First-principles data

an O vacancy near the interface of SiO2 on Si(001), 3.1 Å into the amorphous SiO2 from interface 2, at a site bonded to 2 Si / DFT (r2SCAN) (remark: one site in one model; shallow levels aren't counted) / equilibrium charge state for any Fermi level position in the Si gap: 0.00 e
interstitial H atom near the interface of a Si₂N₂O layer on Si(001), 4.5 Å from interface 2 in a-Si₂N₂O, bonded to 1 N for q = +1 and to 1 N for q = -1 / HISS (remark: one site in one model; shallow levels aren't counted; its depth differs with its charge) / equilibrium charge state for any Fermi level position in the Si gap: 1 e